First-principles data

GGA-PBEsol predicts that the (110) face of NaSr$_4$O$_4$F (space group I4/m) has a surface energy σ of 0.66 J/m^2.
r2SCAN meta-GGA gives Sc$_8$B$_8$N$_3$Cl (space group P3m1) an atomic volume of 11.2 Å^3/atom.
r2SCAN+rVV10 gives Cs3Ga7Si6Sb4 (space group F-43m) a density of 5.06 g/cm³, an energy above the convex hull of competing phases of 59 meV/atom and a cohesive energy of 3.37 eV atom⁻¹.
r2SCAN+U gives NiV2O6 (space group C2/c) a formation energy per atom of -2.11 eV atom⁻¹.
r2SCAN meta-GGA gives Ti$_7$Si$_3$N$_9$ (space group P3m1) a computed band gap of 0.00 eV.
r2SCAN+rVV10 gives CaSnSe$_2$ (space group I4$_1$/amd) (remark: with spin-orbit coupling) an energy above the convex hull of competing phases of 41 meV/atom.
r2SCAN meta-GGA predicts that Zr$_6$AlSn (space group P-6m2) has a density of 6.62 g/cm³, an energy above the convex hull of competing phases of 34 meV/atom, a cohesive energy of 5.46 eV atom⁻¹ and a DOS at E$_F$ of 0.59 per eV per atom.
r2SCAN meta-GGA predicts that Rb$_3$MnRh$_2$Hf$_4$O$_{14}$ (space group P-1) has a density of 6.05 g/cm³, an energy above the convex hull of competing phases of 69 meV/atom and a cohesive energy of 5.99 eV atom⁻¹.